Calculated properties

| Compound | Symmetry | Case | Functional | Remark | Result |
|---|---|---|---|---|---|
| GdAsO₃ | P6₃/mmc, no. 194 | - | DFT-HSE06 | - | net magnetic moment μ 0.00 μB/atom |
| MoSn₂Te₅ | P-3m1, no. 164 | - | r2SCAN+rVV10 | - | ρ 6.66 g/cm³; decomposition energy ΔEd (compound minus competing phases) 123 meV atom⁻¹; E_coh 3.32 eV per atom; electronic density of states at the Fermi level N(EF) 0.55 per eV per atom |
| Cs2Ba2OTe2 | I4/mmm | - | DFT-r2SCAN | - | enthalpy of formation -1.92 eV per atom |
| MnRb₄Cl₆ | R-3c, no. 167 | - | r2SCAN+U+rVV10 | - | average volume per atom 30.4 Å^3/atom |
| TiNiYS₅ | Pnnm, no. 58 | - | r2SCAN+rVV10 | - | enthalpy of formation -1.37 eV per atom |
| Pb₂PdSe | R-3m, no. 166 | - | r2SCAN+rVV10 | - | shear modulus of elasticity 21 GPa; modulus of elasticity in tension 58 GPa |
| VCaSiO₅ | P2₁/c, no. 14 | - | DFT-r2SCAN | - | largest local moment 0.73 μB; saturation magnetization 0.00 T; energy by which FM order is favored over the best competing order -1 meV per magnetic atom |
| Ti₃YN₅ | Cmcm, no. 63 | - | PET-MAD, harmonic, on a structure that the potential relaxed and DFT didn't | - | lowest zone-center optical phonon frequency (MLIP, imaginary shown as negative) 69 cm⁻¹; ω_max(Γ) (MLIP, no LO-TO splitting) 765 cm⁻¹; lowest cell-doubling zone-boundary phonon frequency (MLIP, imaginary modes shown as negative) 27 cm⁻¹; frequency of the most unstable phonon mode with a machine-learned interatomic potential (negative, or 0 if all modes are stable) 0 cm⁻¹; phonon ω_max (MLIP) 790 cm⁻¹; first moment of the normalised phonon DOS from a machine-learned potential 387 cm⁻¹ |
| GdLuY2RuBr5 | P1 | - | DFT-r2SCAN | - | shear modulus of elasticity 15 GPa; modulus of elasticity in tension 36 GPa |
| Fe₃LaO₆ | C2, no. 5 | (1 0 -1) face | DFT-r2SCAN | perhaps lowered by a distortion | E_surf 1.19 J m-2 |
| gallium(II) oxide | P4₂/m, no. 84 | - | r2SCAN+rVV10 | - | shear modulus of elasticity 29 GPa; modulus of elasticity in tension 79 GPa |
| LiNbO3-type manganese metastannate | - | - | r2SCAN+U | - | shear modulus of elasticity 81 GPa; modulus of elasticity in tension 212 GPa |
| Fe₆MnSi | Cmmm, no. 65 | - | DFT-r2SCAN | - | bulk modulus K 162 GPa |
| Cu₃BiCs₂F₁₁ | Cm, no. 8 | - | r2SCAN+U | - | ρ 4.97 g/cm³ |
| HfMg₃O₅ | Pc, no. 7 | - | DFT-r2SCAN | - | average volume per atom 10.6 Å^3/atom |
| ScEuCsF₇ | Cmcm, no. 63 | - | r2SCAN+rVV10 | the magnetic order is undecided | net magnetic moment μ 0.60 μB/atom |
| InMg₃N₃ | P-31m, no. 162 | - | DFT-r2SCAN | - | enthalpy of formation -0.43 eV per atom |
| Cu₄KCsF₁₂ | I-4m2, no. 119 | - | DFT-r2SCAN | - | largest local moment 0.98 μB; saturation magnetization 0.00 T; energy by which FM order is favored over the best competing order -45 meV per magnetic atom |
| AgSbTe | P21/c | - | r2SCAN+rVV10 | - | net magnetic moment μ 0.00 μB/atom |
| Fe₆CN₃ | P1, no. 1 | (1 1 -1) face | DFT-r2SCAN | - | E_surf 0.74 J m-2 |
| Al₂Si | Imma, no. 74 | - | DFT-r2SCAN | - | ρ 2.60 g/cm³; decomposition energy ΔEd (compound minus competing phases) 54 meV atom⁻¹; E_coh 3.90 eV per atom; electronic density of states at the Fermi level N(EF) 0.26 per eV per atom |
| CdAu2SiTe4 | I-42m | - | r2SCAN+rVV10 | - | ρ 7.14 g/cm³; decomposition energy ΔEd (compound minus competing phases) 87 meV atom⁻¹; E_coh 3.08 eV per atom; electronic density of states at the Fermi level N(EF) 0.00 per eV per atom |
| BiMoS3 | P21 | - | r2SCAN+rVV10 | - | calculated energy band gap 0.00 eV |
| Mn3BC | Cmcm | (130) surface | DFT-r2SCAN | - | work function φ 4.54 eV |